Simulation summary

orthorhombic potassium tritelluride (K2Te3) (Pnma), (411) slab by r2SCAN+rVV10 => surface energy σ 0.31 J/m²
CaYIr4 (F-43m), (331) surface by r2SCAN+rVV10 => surface energy σ 2.33 J/m²
orthorhombic Mg3Ni2Al9 (Immm), (110) slab, no spin by r2SCAN+rVV10 (remark: perhaps lowered by a distortion) => surface energy σ 1.12 J/m²
triclinic Na6GaAs3 (P-1), (001) slab by r2SCAN+rVV10 => surface energy σ 0.34 J/m²
hexagonal sodium thallide (NaTl) (P6_3/mmc), (10-12) slab by r2SCAN+rVV10 => surface energy σ 0.43 J/m²
tetragonal Ta4ZnB (P4/mcc), (211) slab by r2SCAN => surface energy σ 2.95 J/m²
Pd2Ag2Al (I4/mmm), (105) surface by PBEsol => surface energy σ 1.40 J/m²
orthorhombic Ge3Se4 (P2_12_12_1), (210) slab by r2SCAN+rVV10 => surface energy σ 0.25 J/m²